{"formula": "La2SiO5 (010)/BaSiO3 (001) stack", "xc": "r2SCAN+rVV10", "work of separation per unit area [J m⁻²]": 0.872, "shortest interatomic distance across the interface [Å]": 2.39, "dipole-induced potential shift at the interface [eV]": 0.892}